Computed values

At the r2SCAN level, AgTeSe₂ in No. 107 shows a 400–700 nm absorption cross section per volume of a sphere in water in the small-particle limit of 16 μm²/μm³ and a 700–1350 nm absorption cross section per volume of a sphere in water in the small-particle limit of 1.4 μm²/μm³. According to r2SCAN, Ca₂Ta₂O₆F in No. 227 has an electronic DOS at the Fermi energy of 0.14 per eV per atom.